First-principles data

formula, system, theory, remark, smallest principal component of the static permittivity tensor, middle principal value of the diagonalised static permittivity tensor, max. principal static k-value
(001)-oriented anatase TiO2/HfO2 superlattice, "1 and 1 cation planes in turn, stress-free, space group C2, the ideal anatase cell's axes a ≤ b, single domain at 0 K and fixed strain", DFT-LDA, "the same calculation in r2SCAN+rVV10 missed its lab check; the cell is polar, so this may be a frozen ferroelectric's response", 14.2, 34.8, 96.4